* MoNb5N6 (space group P-6m2): DFT-LDA density of states within about 0.4 eV of the Fermi level 0.287 states/eV per atom
* NbW (space group Cmmm): AM05 density of states within about 0.4 eV of the Fermi level 0.694 states/eV per atom
* ReTiW2S8 (space group P3m1): DFT (PBEsol) (remark: doubtful) density of states within about 0.4 eV of the Fermi level 0.304 states/eV per atom, spin polarisation near the Fermi level 9.38 %, largest spin moment on one atom 0.245 μB
* NbTiC2 (space group R-3m): DFT (PBE) density of states within about 0.4 eV of the Fermi level 0.323 states/eV per atom
* Bi2Sr2CaCu2O8 (space group I4/mmm): PBE+D3 (remark: doubtful) density of states within about 0.4 eV of the Fermi level 0.164 states/eV per atom
* Hf3SiNb2N6 (space group P-3m1): revPBE density of states within about 0.4 eV of the Fermi level 0.336 states/eV per atom
* TaNb3Se8 (space group P2/m): PBE+D3(BJ) density of states within about 0.4 eV of the Fermi level 0.515 states/eV per atom
* CuGe2Zn3O6 (space group P4mm), at 3 GPa: rev-vdW-DF2 (remark: doubtful) density of states within about 0.4 eV of the Fermi level 0.154 states/eV per atom